First-principles data

## GaIn₂Sc₈ [Immm]
r2SCAN results
saturation magnetisation μ_0M_s: 0.23 T
spin polarization P at the Fermi energy: 35 %

## O₈Rh₃Sr₂ [C2/m]
HSE06 results
calculated energy band gap: 1.61 eV

## SrMnN2 [Cmce]
r2SCAN results
electron effective mass m_n* (density of states): 6.8 m_e
effective density of states in the conduction band at room temperature: 4.4e+20 per cm³
separation between the lowest conduction band and the next one of the same spin: 0.04 eV
hole effective mass: 1.4 m_e
hole DOS mass m_dh: 2.9 m_e
valence-band effective DOS at room temperature: 1.2e+20 per cm³

## Ca9In3N2 [P-3m1]
r2SCAN results
hull distance: 0.0 meV/atom
cohesive energy: 3.25 eV atom⁻¹
ρ_calc: 3.25 g/cm3

## Bi₂Mg₂Pu [P3̄m1]
r2SCAN+rVV10 results
saturation magnetisation μ_0M_s: 0.47 T
spin polarization P at the Fermi energy: 99 %

## CuMg₁₄O₁₆Zn [Pmmm]
r2SCAN results
stiffness coefficient c11: 294 GPa
stiffness coefficient c12: 105 GPa
stiffness coefficient c13: 113 GPa
stiffness coefficient c22: 316 GPa
stiffness coefficient c23: 98.3 GPa
stiffness coefficient c33: 279 GPa

## Ga₅Ta₆ [P6₃/mmc]
r2SCAN results
reflectance at 450 nm: 47 %
reflectance at 550 nm: 51 %
reflectance at 633 nm: 53 %
reflectance at 650 nm: 53 %

## C₆H₁₀NO₅P [P1̄]
HSE06 results
calculated energy band gap: 4.85 eV

## BiCuPtSe3 [P212121]
r2SCAN results
electron effective mass m_n* (density of states): 0.59 m_e
effective density of states in the conduction band at room temperature: 1.1e+19 per cm³
energy offset of the second conduction band from the first: 0.17 eV
hole effective mass: 0.76 m_e
hole DOS mass m_dh: 1.0 m_e
valence-band effective DOS at room temperature: 2.6e+19 per cm³

## MgHf5Co6 [Immm]
r2SCAN results
net spin moment: 0.35 μB/atom

## As₄Cu₃La₃ [I4̄3d]
r2SCAN+SOC results
VB split-off energy: 0.17 eV
valence-band spin splitting: 0.00 meV
conduction-band spin splitting: 0.00 meV

## Cs3P2Cl9 [P-3m1]
r2SCAN+rVV10 results
electron band mass: 0.62 m_e